Simulation summary

Crystal; System; Theory; Remark; Result
amorphous InGaZnO4 of low density (5.53 g/cm³); "Ga atom (bonded to 4 O; 2.29 Å from the defect) at an O vacancy (charge +2; the missing O was bonded to 2 In and 1 Ga; nearest metals In at 2.2 Å, Ga at 2.3 Å, In at 2.4 Å, In at 3.3 Å and Ga at 3.6 Å)"; LAK on r2SCAN geometries; "such values missed their lab check; a learned potential made the glass"; quadrupole coupling C_Q of ⁷¹Ga 24.0 MHz
a-SiO₂ with a surface OH coverage of 4.1 per nm²; "reaction O-H* + Ru(tmm)(CO)3 → O-Ru(CO)3(tmm·H)* (Ru(tmm)(CO)3 = tricarbonyl(trimethylenemethane)ruthenium) at a full inhibitor layer of pivalic acid (bound by tBuCOOH + OH* → C5H9O2* + H2O; 2.8 per nm²), less one molecule per cell,, 10 Pa gas pressure, 1.45 nm² cell"; transition-state theory on ωB97M-V//r2SCAN+rVV10; "not checked against measurements; an unconfirmed saddle; one patch of a glass that a learned potential made; the product can fall back, so it assumes a further step that takes 1 s; the slab has a lower form; with estimated vibrations"; "log10 of the net rate per site in s⁻¹, ignoring competing reactions (150 °C) -10.7; log10 of the net rate per site in s⁻¹, ignoring competing reactions (250 °C) -9.1; log10 of the net rate per site in s⁻¹, ignoring competing reactions (350 °C) -9.6"